Calculated properties

* antifluorite Na2Se, H(i)⁰ center, 24-atom cell: WC (remark: doubtful) computed widest DOS gap near the Fermi level E_F 0.505 eV